{"formula": "ZrHfCN", "sg": "Cm", "case": "(010) plane strained biaxially by +1%", "xc": "DFT (r2SCAN)", "longest distance from Zr to its first shell of neighbours [Å]": 2.361, "strain normal to the (010) plane [%]": -0.502}
{"formula": "Sr2ZrTiO6", "sg": "I4/m", "case": "at 6 GPa", "xc": "rigid-ion Morse (force field)", "volume [Å³ per atom]": 13}
{"formula": "In2AlGaN3As", "sg": "Amm2", "xc": "DFT (r2SCAN)", "volume [Å³ per atom]": 16}
{"formula": "Cs2FCl", "sg": "R-3m", "xc": "DFT (PBE)", "mean electron mass [electron masses]": 0.42}
{"formula": "Zr4MoN5", "sg": "R-3m", "case": "constrained to the Ti4MoN5 lattice", "xc": "DFT (PBE)", "mean distance to the nearest neighbour [Å]": 2.123, "mean distance from the Zr site to its 6 nearest neighbours [Å]": 2.146}
{"formula": "Zr5Al2C3", "sg": "R-3m", "xc": "DFT (PBEsol)", "energy of formation [eV per atom]": -0.8}
{"formula": "Ga2AlN3", "sg": "Cm", "case": "(100) plane strained biaxially by -1.5%", "xc": "DFT (PBE)", "mean electron mass [electron masses]": 0.21}
{"formula": "HfSn3Se8", "sg": "P-3m1", "case": "(0001) plane strained biaxially by -2.4%", "xc": "PET-OMat-S+D3(BJ) (machine-learned potential)", "volume [Å³ per atom]": 25}
{"formula": "CuPt-ordered GaAlAs2", "sg": "R3m", "case": "-3% uniaxial strain along [0001]", "xc": "DFT (PBE)", "energy relative to the unstrained cell [meV/atom]": 8.240, "uniaxial stress, positive in tension [GPa]": -3.674}
{"formula": "NaCl-type GaP", "xc": "DFT (r2SCAN)", "density of states within about 0.2 eV of the Fermi level [states/eV per atom]": 0.513, "mean Fermi velocity [10⁵ m/s]": 8.088}
{"formula": "RhCo", "sg": "P-6m2", "xc": "DFT (PBEsol)", "density of states within about 0.2 eV of the Fermi level [states/eV per atom]": 1.156, "mean Fermi velocity [10⁵ m/s]": 3.465, "spin polarisation near the Fermi level [%]": -17.15, "largest spin moment on one atom [μB]": 1.960}
{"formula": "Ge2PBr", "case": "2D sheet", "xc": "DFT (LDA)", "mean electron mass [electron masses]": 0.18}
{"formula": "Y2InN3", "sg": "C2/m", "xc": "rev-vdW-DF2", "remark": "doubtful", "mean electron mass [electron masses]": 0.19}
{"formula": "CsMnNiF6", "sg": "Imma", "xc": "PBE+U", "lattice constant a [Å]": 7.264, "lattice constant b [Å]": 7.746, "lattice constant c [Å]": 10.32}
{"formula": "TiSiO4", "sg": "F-43m", "case": "biaxially strained by +1.5% in the (001) plane, cell otherwise fixed", "xc": "LAK", "energy relative to the unstrained cell [meV/atom]": 6.255, "mean in-plane stress, positive in tension [GPa]": 3.629}
{"formula": "AgCuIn2", "sg": "P4mm", "xc": "DFT (LDA)", "remark": "doubtful", "mean Fermi velocity [10⁵ m/s]": 9.809}